Simulation summary

We ran r2SCAN+rVV10 on the etch step (*Ge)SiF3 + H2O(g) → *GeH + SiF3(OH)(g) (H2O breaking the last Si-Ge back bond) on Ge(111), with one H on each top Ge atom (1.25 nm² cell) and found that its product Ge-H bond length (new bond) is 1.54 angstrom.

We ran HSE06 hybrid DFT on the Be–vacancy complex (Be_B–V_N) in zinc-blende boron nitride (lowest-energy configuration for each charge state) (remark: not checked against measurements) and found that its lowest principal value of the force dipole tensor at defect charge q = 0 (positive when it dilates the crystal) is -1.8 eV, its intermediate eigenvalue of the elastic dipole tensor in charge state 0 (positive for lattice expansion) is 2.4 eV and its largest principal value of the elastic dipole tensor in charge state 0 (positive for lattice expansion) is 2.4 eV.

When H at an interstitial site near the interface between the MoS2 monolayer and its amorphous SiO2 overlayer (at a depth of 0.4 Å inside the single-layer MoS2 measured from interface 1, with 1 O bond(s) in the +1 charge state and 1 S bond(s) in the -1 charge state) is calculated with HSE06+D3(BJ) (remark: one site in one model), the total spin magnetic moment (q = 0) is 1 Bohr magnetons, the nearest-neighbor distance of the H atom, to S, charge state 0 is 1.375 angstrom, the IAO charge on the hydrogen atom (q = 0) is 0.10 e and the largest atomic Hirshfeld spin population, on Mo, charge state 0 is 0.68 Bohr magnetons.

We ran optB88-vdW//rev-vdW-DF2 on the surface step CH2C(O)CHCHCHC* + O* → CH2C(O)CCHCHC* + OH* on the (111) face of platinum (remark: not checked against measurements) and found that its reaction energy for separately adsorbed reactants and products is 0.18 eV.

When Hf on Si's site near the interface of Hf0.5Zr0.5O2/SiO2 on Si(001) (0.1 Å into the amorphous Hf0.5Zr0.5O2 from interface 2, the first interface of SiO2 with Hf0.5Zr0.5O2, at a site bonded to 4 O) is calculated with HISS (remark: one site in one model; one charge is only metastable; not converged with the cell's size; the same calculation in HSE06 missed its lab check), the ε(0/-1) − E_VBM, Si is 2.58 eV.

When a Ga atom (bonded to 4 O; 3.49 Å from the defect) at an O vacancy holding one H (charge +1; as H on metal; the missing O was bonded to 1 In, 1 Ga and 1 Zn; nearest metals Ga at 1.9 Å, In at 2.1 Å, Zn at 2.2 Å, Ga at 3.5 Å and Zn at 3.6 Å) in amorphous In-Ga-Zn-O (In:Ga:Zn = 1:4:1) is calculated with HSE06 on r2SCAN geometries (remark: such values missed their lab check; a learned potential made the glass), the C_Q (e²qQ/h) of ⁷¹Ga is -15.2 MHz.

We ran r2SCAN meta-GGA on the Na–vacancy complex (Na_Cd–V_Cd) in zinc-blende cadmium(II) telluride (in the q = -1 charge state) and found that its mean Bader charge on 2 Cd atoms at 5.8 Å from the defect centre is 0.61 e, its mean Bader charge on 2 Cd atoms at 6.2 Å from the defect centre is 0.59 e, its Bader partial charge q on one cadmium atom lying 6.8 Å from the defect center is 0.60 e and its Bader partial charge q on one cadmium atom lying 7.4 Å from the defect center is 0.57 e.

We ran r2SCAN molecular dynamics on one impact of a neutral 15 eV Ar atom on p(2×2) buckled-dimer model of the bare Si0.5Ge0.5(100) surface (incident along the normal, aimed at a point 0.1 Å from the highest atom, which is Ge, on a line that passes 0.09 Å from Ge at the top and 1.84 Å from Ge 1.7 Å below the top, slab at 0 K, depths below the host's highest atom, negative above it) (remark: one trajectory, not a mean) and found that its nearest-neighbor distance of the projectile at t = 78.2 fs is 4.16 angstrom.

When the Ir(MeCp)(cod)/purge/NH3/purge thermal ALD cycle for Ir growth on Ir(100) (doses: 10 Pa for 2 s then 100 Pa for 10 s, with 5 s purges, cod: 1,5-cyclooctadiene) is calculated with a mean-field microkinetic model on rev-vdW-DF2 (worse than guessing on published processes) (remark: this model missed its lab check; the model has no sink for the precursor's carbon, so any that stays limits growth; self-limited growth; the cycles swing, perhaps falsely, and their mean is taken), the net growth per cycle (GPC) of Ir at 400 °C is 0.36 atoms/nm².

We ran r2SCAN meta-GGA on a Ga atom (bonded to 4 O; 3.96 Å from the defect) at interstitial H (charge +1; as a hydroxyl; nearest metals Zn at 2.5 Å, Zn at 2.5 Å, Zn at 2.6 Å, Zn at 2.8 Å and Zn at 2.9 Å) in Ga-Zn-O in the amorphous phase (Ga:Zn at. ratio 1:5) (remark: not checked against measurements; a learned potential made the glass; includes a lasting rearrangement of the glass; without the cell's charged background, about 0.2 eV higher per unit of positive charge; with the core hole its sign may differ) and found that its initial-state gallium 1s core-electron binding energy minus its mean value in the film without defects is -0.14 eV and its initial-state contribution to the Ga 1s binding energy shift, referenced to the same atom with no defect present is -0.05 eV.

When a vacancy on an O site with F incorporated, near the interface of SiO2 on Si(001) (structure model 3) (5.6 angstroms inside the SiO2 (amorphous) from interface 1) is calculated with HSE06 hybrid DFT (remark: one site in one model; this method missed its lab check), the ε(+1/0) − E_VBM, Si is 1.02 eV.

We ran r2SCAN meta-GGA on an In atom (with a share of the trapped electrons; neighbours O at 2.17, 2.20, 2.26 and 2.29 Å; nearest metal Zn at 2.76 Å; 2.33 Å from the defect) at an O vacancy holding one H (charge -1; as H on metal; the missing O was bonded to 2 In and 2 Zn; nearest metals Zn at 1.9 Å, In at 2.1 Å, In at 2.3 Å, Zn at 2.7 Å and Zn at 3.2 Å) in amorphous In-Zn oxide (In:Zn = 1:2) (remark: not checked against measurements; a learned potential made the glass; it may ionize in a larger cell; metals trap two of the electrons, and in HSE06 such forms are almost never as stable as charge +1; without the cell's charged background, about 0.2 eV higher per unit of positive charge; with the core hole its sign may differ) and found that its initial-state indium 1s core-electron binding energy minus its mean value in the film without defects is 0.17 eV and its initial-state contribution to the In 1s binding energy shift, referenced to the same atom with no defect present is -0.08 eV.

We ran RPBE at r2SCAN's lattice on the N–N complex (N_i–N_i) in wurtzite gallium mononitride (charge 0, C1 symmetry, local vibrational mode: the 3rd highest of 7 found about its light atoms) and found that its ν_harm is 974 cm⁻¹.

We ran ωB97M-V/SMD//B3LYP-D4 on the second transition state in the aqueous oxidation of the Si-Ge bond of Si(OH)-Ge at a corner of a ten-atom cage cut from silicon and capped with H, as on a (111) face, with Si elsewhere (a cluster model of SiGe) by peracetic acid (3 further explicit waters, etchant at 1 mol/L, multistep oxidation; at this point: Ge-O forms, Si-Ge breaks and O-O breaks) and found that its Wiberg bond order (WBO) of the silicon–germanium bond to the leaving group is 0.75, its partial charge on the central Si from IAO population analysis is 0.83 e and its IAO charge q(Ge) of the leaving atom is 0.02 e.

We ran HSE06 hybrid DFT on the Zr–O complex (Zr_Hf–O_i) in ferroelectric orthorhombic hafnium dioxide (charge -1, spin 1/2, about C1 symmetry, nucleus: O with 3 Hf at 2.05 to 2.15 Å, 2.48 Å from the atom with the most spin) (remark: this charge is never the stable one; the electron may be partly the host's own) and found that its smallest-magnitude principal value of the ¹⁷O hyperfine tensor is -0.87 MHz, its ¹⁷O HFC principal value A_ii (second largest in magnitude) is -0.99 MHz, its ¹⁷O HFC principal value A_ii (greatest in magnitude) is -16.6 MHz and its core correction A_1c to the ¹⁷O Fermi-contact hyperfine coupling is 4.19 MHz.

When perovskite SrZrO3 with 2 Nb for Zr and 1 Sr vacancy in 8 formula units (lowest arrangement found, stress-free, space group P1, pseudocubic axes a ≤ b ≤ c) is calculated with DFT (PBEsol) (remark: not checked against measurements; the cell is polar, so this may be a frozen ferroelectric's response; includes local shifts around the defects), the P_ion (formal charges) is 5.3 μC cm⁻².